Computed values

Task: estimate the DFT (r2SCAN) result for interstitial O in Mo2C in Pbcn (under 1 bar each of H2O and H2, if no compound forms) (remark: not checked against measurements; the lowest interstitial has a host atom off its site, which may take a high barrier to reach; in the undisturbed crystal it would dissolve less, bind to vacancies more strongly and perhaps move faster).
Answer: log₁₀ ceq (dissolved O atoms per host atom, T = 100 °C) -27.5, log₁₀ ceq (dissolved O atoms per host atom, T = 400 °C) -16.3 and log₁₀ ceq (dissolved O atoms per host atom, T = 800 °C) -10.9